trigonal In4SSe3 (space group P3m1), point defect Hg_In (site 3 of 4), 1 in 16 by PBE+D3(BJ) (remark: doubtful: the moment doesn't fit the electron count, so bands are partly filled on this k-mesh) → net spin magnetisation per cell 0.553 μB, maximum spin magnetic moment on a single atom 0.031 μB
tetragonal AsCu2(100) surface (space group P4/nmm), 7.5 Å film by PBE (remark: doubtful: it includes the strain energy of another functional's geometry) → surface energy 0.77 J m⁻²
Br2CdCl2Mn, ultrathin sheet by rSCAN → maximum spin magnetic moment on a single atom 4.418 μB
hexagonal MoN2Ru(11-20) surface (space group P63/mmc), 5.8 Å film by PET-OMAD-S (machine-learned potential) → surface energy 2.03 J m⁻²
rhombohedral In4O12ScY3 (space group R3) by SevenNet-0 (machine-learned potential) → ΔH_f -2.56 eV per atom
tetragonal PtTi2Zn (space group P4mm) by MACE-MPA-0 (machine-learned potential) → stiffness matrix element C44 88.25 GPa, ν_VRH 0.331
hexagonal MoN (space group P63/mmc) by PBEsol → average DOS within approximately ±0.4 eV of the Fermi level 0.426 states/eV per atom
Sr2GaSbO6 (space group I4/m), (100) surface, 11.0 Å film by PBEsol → EA 4.98 eV
cubic PdSe2 (space group Pa-3) by revPBE → average DOS within approximately ±0.4 eV of the Fermi level 0.563 states/eV per atom
1T-Se2Sn, ultrathin sheet, 4 layers by LDA → EA 5.53 eV; vs experimental value: Se2Sn (P-3m1): electron affinity = 5.18 eV (n-type)
orthorhombic HfO4W(100) surface (space group Cmmm), 10.2 Å film by r²SCAN → work function 4.73 eV
monoclinic AsGaInSb (space group Pm), neutral point defect Va_In (site 3 of 3), 24-atom cell, from the pure elements by PBE+D4 (remark: doubtful: it includes the strain energy of another functional's geometry) → E_form 2.09 eV
bunsenite (NiO), (001) surface plane, 8.4 Å film by SevenNet-l3i5 (machine-learned potential) (remark: not the ground state) → surface energy 1.25 J m⁻²
theta-Al2O3 (space group C2/m) by PBE0 → calculated maximum bandgap in the neighbourhood of the Fermi energy 7.238 eV, calculated energy gap between occupied and unoccupied states 7.238 eV; vs experimental value: band gap = 7.4 eV (θ)
Ga2CS (space group R3m), (11-20) surface, 5.3 Å film by HSE06@PBE → calculated bandgap 1.27 eV
monoclinic AlGaN6Sc4 (space group Cm) by SevenNet-l3i5 (machine-learned potential) → V/N 12.7 Å³/atom
CoCu (space group C2/m), (100) surface, 4.0 Å film by PBEsol → average DOS within approximately ±0.2 eV of the Fermi level 0.929 states/eV per atom, spin polarisation of the electronic states near the Fermi level -63.66 %, maximum spin magnetic moment on a single atom 1.654 μB
monoclinic Au2Cs5Ge8Rb (space group Pm) by PBEsol → density ρ 5.182 g/cm³, average nearest-neighbor distance 2.929 Å, lattice parameter along the a axis 6.105 Å, lattice parameter b 7.086 Å, c lattice constant 12.78 Å, conventional unit-cell parameter β 90.55 degrees
SnSi2Ge3 (space group I-4m2), (100) surface, 4.1 Å film, hydrogen-capped by LDA → EA 3.19 eV
Au2Ge2Te5 (space group P-3m1) by PET-OMAD-S (machine-learned potential) (remark: doubtful: the cell is unstable against strain in DFT) → stiffness matrix element C44 30.09 GPa
monoclinic C5Hf6(110) surface (space group C2/m), 14.0 Å film by PET-OMAD-S (machine-learned potential) → surface energy 2.60 J m⁻²
monoclinic GeO4Si (space group P21/c) by HSE06 → calculated lowest direct bandgap 4.519 eV
alpha-quartz GeO2, neutral point defect Va_Ge, 27-atom cell by r2SCAN+D3(BJ)-ATM → net spin magnetisation per cell 4 μB, maximum spin magnetic moment on a single atom 0.805 μB
monoclinic HfPtS2Se2 (space group Pm) by optB88-vdW → V/N 22.1 Å³/atom